DFT results

SiO2(101) (α-cristobalite, 4.9 single silanols/nm²), band of the O-H stretch of hydrogen-bonded OH bonded to Si (one mode per cell) at the reacting site after the step Zn-O-H* + Hf(NMe2)4 → Zn-O-Hf(NMe2)3* + HNMe2 (earlier: ZnMe2 binds at O-H and loses Me as CH4, then H2O replaces the grafted group's Me with OH, releasing CH4), 1.6 nm² surface cell
functional: r²SCAN+rVV10
remark: such values missed their lab check in r2SCAN+rVV10; the product may have lower forms
harmonic vibrational wavenumber ν̃: 2831 cm^-1
harmonic vibrational frequency upon H-to-D isotopic substitution: 2074 cm^-1